First-principles data

When the F_O–Vac_O complex in HfSiO4 (I4_1/amd) (charge -2, spin 1/2, about Cs symmetry, nucleus: O with 1 Si at 1.75 Å and 2 Hf at 2.08 to 2.20 Å, 3.91 Å from the atom with the most spin, mean of 2 alike) is calculated with r²SCAN on HSE06 geometries, the Voronoi atomic spin population ρ is 0.016 electrons.